When Al1 Sc1 Si1 (Cmcm) is calculated with r2SCAN, the electron-phonon coupling constant λ is 0.273 and the electronic mean free path at T = 300 K is 12.73 nm.
When Ba1 Cd2 (Fd-3m) is calculated with r2SCAN, the electron-phonon coupling constant λ is 1.380 and the electronic mean free path at T = 300 K is 1.583 nm.
We ran PBEsol on Pt3 Zn1 (Cmmm) and found that its electron-phonon coupling constant λ is 0.273 and its electronic mean free path at T = 300 K is 10.98 nm.
We ran PBEsol on Nb3 Ru1 (Immm) and found that its electron-phonon coupling constant λ is 0.327 and its electronic mean free path at T = 300 K is 10.66 nm.